First-principles data

## rock salt calcium monoselenide, at 4 GPa
PBE+D3(BJ) results
cell volume per atom: 23.6 Å³ per atom